Task: estimate the r2SCAN+U (on a learned potential's structures, which DFT didn't relax again where its forces were small, with any size correction from that potential's own relaxations) result for monoclinic NaLaCo2O5 (P2_1/m, monoclinic) (ion: Na, by: vacancy, directions: 1).
Answer: E_m(V_Na) along the lowest-barrier path 0.76 eV